| Crystal | Space group | Theory | Remark | Enthalpy of formation [eV atom⁻¹] | expt. |
|---|---|---|---|---|---|
| YGe2TaO8 | I-4m2, No. 119 | DFT (LDA) | - | -2.7 | - |
| RbKAu2Se2 | P-3m1 | optPBE-vdW | - | -0.7 | - |
| BaLaMnO4 | I4mm, No. 107 | DFT (r2SCAN) | - | -3.0 | - |
| NbW3Si8 | Pmmm, No. 47 | DFT (r2SCAN) | - | -0.3 | - |
| Sc2NiSb | Amm2, No. 38 | hybrid DFT (HSE06) | - | -0.8 | - |
| aluminum oxide | P6_3/mmc, No. 194 | MS-PBEl | - | -2.9 | Al2O3 (phase not stated): formation enthalpy -1676 kJ/mol (298.15 K) |
| ZrNbMo2Ge2 | P4mm, No. 99 | PET-OMAD-S (machine-learned potential) | - | -0.5 | - |
| Y3ZnAlIn | I4/mmm, No. 139 | r²SCAN+SOC | - | -0.5 | - |
| Mg2Ir3Zn3 | Amm2 | DFT (r2SCAN) | - | -0.3 | - |
| ReRh2 | Immm | hybrid DFT (HSE06) | - | -0.2 | - |
| ZrTaSn2S8 | C2/m, No. 12 | r²SCAN+D3(BJ)-ATM+SOC | - | -1.0 | - |
| ScPt2Zn2Ga2 | R-3m | DFT-PBEsol | - | -0.7 | - |
| CaAs2N4 | Cc, No. 9 | DFT-PBEsol | - | -0.1 | - |
| NaBaNb2O6 | P4/mmm, No. 123 | BEEF-vdW | - | -2.8 | - |
| La6Ge2SeS3 | C2, No. 5 | PET-OMAD-S (machine-learned potential) | - | -1.7 | - |
| Ba2GaSi5In2 | Amm2 | WC | doubtful: it includes the strain energy of another functional's geometry | -0.3 | - |
| Sr2LuBiO6 | Fm-3m, No. 225 | OFR2 | - | -2.5 | - |
| MgGeAs2O8 | C2/m, No. 12 | DFT-PBEsol | - | -1.6 | - |
| CaPdH2 | R-3m, No. 166 | DFT (r2SCAN) | - | -0.5 | - |
| In2Al3N4Sb | R3m, No. 160 | hybrid DFT (HSE06) | - | -0.3 | - |
| strontium orthostannate | Pbam, No. 55 | MACE-MPA-0 (machine-learned potential) | - | -2.5 | - |
| Ca3SnPb2Se6 | C2/m | rev-vdW-DF2 | - | -1.3 | - |
| tellurium trioxide | Pnna, No. 52 | DFT-PBEsol | doubtful: two programs disagree under PBEsol | -0.9 | TeO3 (R-3c): formation enthalpy -352 kJ/mol |
| AuSn2Sb | R-3m, No. 166 | DFT (r2SCAN) | - | 0.0 | - |
| Ba2Mn4PbGe3 | Amm2, No. 38 | DFT (LDA) | doubtful: it includes the strain energy of another functional's geometry | -0.1 | - |
| In2AlGa3As6 | P1, No. 1 | hybrid DFT (HSE06) | doubtful: it includes the strain energy of another functional's geometry | -0.4 | - |
| Co2In2Ge | P-3m1, No. 164 | optB88-vdW | - | 0.0 | - |
| CdSn2IBr5 | Cm, No. 8 | DFT (LDA) | doubtful: it includes the strain energy of another functional's geometry | -1.0 | - |
| Mg2SiTe3Se | Cm, No. 8 | DFT-PBEsol | - | -0.5 | - |
| HfMo2C3 | P-3m1 | LAK | - | -0.3 | - |
| GaO | P63mc | PBEsol+D3 | - | -1.1 | - |
| TaNbPt4Al6 | I4/mmm, No. 139 | hybrid DFT (HSE06) | - | -0.9 | - |